{"compound": "VIr4Pd3", "space_group": "#139", "method": "r2SCAN meta-GGA", "formation energy [eV per atom]": -0.10}
{"compound": "FeCo3B4", "space_group": "Pm", "system": "-2.25% uniaxial strain along [010]", "method": "r2SCAN meta-GGA", "density of states within about 0.2 eV of the Fermi level [states/eV per atom]": 0.337, "spin polarisation near the Fermi level [%]": -37.71, "largest spin moment on one atom [μB]": 1.555}
{"compound": "BiSbOSe2", "space_group": "Cmc21", "method": "DFT (PBEsol)", "hole mass (harmonic mean over directions) [m_e]": 0.457}
{"compound": "TiV3Mn4", "space_group": "#47", "method": "r2SCAN meta-GGA", "remark": "doubtful", "magnetic moment [μB per atom]": 0.09}
{"compound": "V6MoFe", "space_group": "#200", "method": "MACE-MPA-0 (machine-learned potential)", "volume [Å³ per atom]": 13.1}
{"compound": "Ti3S2Te4", "space_group": "#156", "method": "MS-PBEl", "remark": "doubtful: it includes the strain energy of another functional's geometry", "formation energy [eV per atom]": -0.93}
{"compound": "BaAu2HfTe4", "space_group": "I222", "method": "PET-OMAD-S (machine-learned potential)", "formation energy [eV per atom]": -0.61}
{"compound": "C14H12Br4", "space_group": "#2", "system": "at 1.5 GPa", "method": "HSE06+D3", "longest distance from H to its first shell of neighbours [Å]": 1.086, "change in volume [%]": -10.41}
{"compound": "La5Nb2O12", "space_group": "#12", "method": "optB86b-vdW", "remark": "doubtful: it includes the strain energy of another functional's geometry", "formation energy [eV per atom]": -3.45}
{"compound": "FeCuSi", "space_group": "#63", "method": "DFT (PBEsol)", "formation energy [eV per atom]": -0.17}
{"compound": "CaIn3", "space_group": "#221", "method": "DFT (PBEsol)", "remark": "doubtful", "density of states within about 0.2 eV of the Fermi level [states/eV per atom]": 0.475, "mean Fermi velocity [10⁵ m/s]": 8.219}
{"compound": "Ag3RuF7", "space_group": "#8", "method": "DFT (PBEsol)", "mean distance from the Ru site to its 6 nearest neighbours [Å]": 1.926}